DFT results

Formula, Symmetry, Functional, ΔHf [eV atom⁻¹]
Br4Ru, "P2/m, No. 10", r2SCAN+rVV10, -0.4
K2MgTe6U2, "C2/m, No. 12", r2SCAN+rVV10, -1.1
AgLiSe4Y2, "P2/m, No. 10", DFT-r2SCAN, -1.7
EuNb4O12Sr, "Amm2, No. 38", DFT-r2SCAN, -3.1
BrCsO6Sb4, "P6/mmm, No. 191", r2SCAN+rVV10, -1.5
InKS2, "R-3m, No. 166", DFT-r2SCAN, -1.1
SnTi3Zn2, "Cmmm, No. 65", DFT-r2SCAN, -0.3
Se4TaTi, "P2/m, No. 10", r2SCAN+rVV10, -1.1
GaIrMn, "Pnma, No. 62", DFT-r2SCAN, -0.5
Ni2Pt, "I41/amd, No. 141", DFT-r2SCAN, -0.1
ErIn3Sc2Se6, "C2/m, No. 12", r2SCAN+rVV10, -1.4
K4NpO12Pu3, "C2/m, No. 12", r2SCAN+U, -2.8
Ba6AgIn3, P21/m, DFT-r2SCAN, -0.4
CaO12Pu3Rb4, "Im-3m, No. 229", DFT-r2SCAN, -2.6
BaSrMg2Ge2, P4mm, DFT-r2SCAN, -0.6
O6PbSbTa, "P-31c, No. 163", DFT-r2SCAN, -2.1
Ag6AlZn3, "P21/m, No. 11", DFT-r2SCAN, 0.0
FeNiSiV, "F-43m, No. 216", DFT-r2SCAN, -0.4
H3STl, "Pmc21, No. 26", r2SCAN+rVV10, -0.1
SnTaS3, Pnma, r2SCAN+rVV10, -0.9
BaFPRu, "P4/nmm, No. 129", DFT-r2SCAN, -2.2
AuPd8Se2, "Cm, No. 8", DFT-r2SCAN, -0.1
CuC4N2H4Cl2, "C2/m, No. 12", r2SCAN+rVV10, -0.2
SbOF, P21/c, r2SCAN+rVV10, -1.9